DFT results

- the aqueous equilibrium [Zr(OH)2(H2O)6]²⁺ + H3PO4 ⇌ [Zr(H2PO4)(OH)(H2O)6]²⁺ + H2O, ligand, in any protonation state: phosphate: r2SCAN-D4/SMD//B3LYP-D4 with no outer waters (remark: not checked against measurements, and ωB97M-V/SMD's mean absolute error on binding constants is 8.1 log units) log K value for the reaction at 25 °C 5.9